PBE0-D3(BJ) run on gas-phase reaction BiH3 + H2O → BiH2(OH) + H2 (remark: not checked against measurements) finished: molar enthalpy of reaction, Δ_rH_m, at 298 K = 30.9 kJ/mol, ΔS of reaction at T = 298 K and p = 1 bar = -15 J/(mol K)
r2SCAN+rVV10//PBE0-D3(BJ) run on the gas-phase reaction Al(EtCp)(CH3)2 → Al(cyclo[C(CH2)CHCHCHCH])(CH3)2 + CH3 (remark: not checked against measurements) finished: 298 K enthalpy of reaction = 276.8 kJ/mol
ωB97M-V//PBE0-D3(BJ) run on gas-phase reaction SiHMe3 → SiMe2 + CH4 finished: molar enthalpy of reaction, Δ_rH_m, at 298 K = 217.6 kJ/mol, reaction free energy at 298 K and 1 bar = 171 kJ/mol, reaction free energy at 500 K and 1 bar = 140 kJ/mol, reaction free energy at 700 K and 1 bar = 110 kJ/mol
ωB97M-V//PBE0-D3(BJ) run on gas-phase reaction Al(CH3CH(CH2)CH3)2Cl → Al(CH3CH(CH2)CH3)2 + Cl (remark: not checked against measurements) finished: 298 K enthalpy of reaction = 525.4 kJ/mol
PBE0-D3(BJ) run on gas-phase reaction Ge(OiPr)4 + HF → GeF(OiPr)3 + iPrOH (remark: not checked against measurements) finished: molar enthalpy of reaction, Δ_rH_m, at 298 K = -19.0 kJ/mol, ΔS of reaction at T = 298 K and p = 1 bar = 59 J/(mol K)
PW6B95-D3(BJ)//ωB97X-D3(BJ) run on gas-phase reaction MoOCl4 + Si(NH2)(OSiH3)3 → MoO(NHSi(OSiH3)3)Cl3 + HCl, second reactant: a molecular model of an amino group on oxide; surface modeled: silicon oxynitride (remark: not checked against measurements; the new group bends back onto the metal, which a surface may not allow) finished: H(products) − H(reactants) at 298 K = -28.2 kJ/mol
r2SCAN-D4//PBE0-D3(BJ) run on the gas-phase reaction Al(EtCp)(CH3)2 → Al(CH3)3 + cyclo[C(CH2)CHCHCHCH] (remark: not checked against measurements) finished: 298 K enthalpy of reaction = 154.1 kJ/mol
PBE0-D3(BJ) run on gas-phase reaction BH2Me → BH + CH4 (remark: not checked against measurements) finished: molar enthalpy of reaction, Δ_rH_m, at 298 K = 373.5 kJ/mol, ΔS of reaction at T = 298 K and p = 1 bar = 110 J/(mol K)